First-principles data

Compound & Symmetry & System & Method & Remark & Quadrupole coupling constant eQV_zz/h of ¹³⁷Ba [MHz] & Spin-up minus spin-down electron count in the atom's Voronoi cell [electrons] \\
\hline
monoclinic HfO2 & P21/c & Ba on Hf's site next to F on O's site, charge 0, spin 1/2, on the O site with 3 Hf at a mean 2.08 Å, about C1 symmetry, nucleus: Ba with 1 F at 2.40 Å and 7 O at 2.40 to 3.25 Å, part of the defect, 4.43 Å from the atom with the most spin & DD-PBE0 on HSE06 geometries & this charge is never the stable one & -114 & 0.023 \\